Simulation summary

## quartz (silicon dioxide) (P3221), N replacing O paired with interstitial Cu, charge +2, spin 1, about C1 symmetry, nucleus: O with 2 Si at 1.68 Å and 1 Cu at 1.91 Å, 3.75 Å from the atom with the most spin
r2SCAN on HSE06 geometries results
¹⁷O nuclear quadrupole coupling e²Qq/h: 4.99 MHz
site spin magnetisation (Voronoi-cell integration): 0.042 electrons

## monoclinic hafnia, interstitial C, charge +1, spin 1/2, about C1 symmetry, nucleus: O with 4 Hf at 2.08 to 2.24 Å, 2.54 Å from the atom with the most spin
r2SCAN on HSE06 geometries results
¹⁷O nuclear quadrupole coupling e²Qq/h: -1.05 MHz
site spin magnetisation (Voronoi-cell integration): 0.021 electrons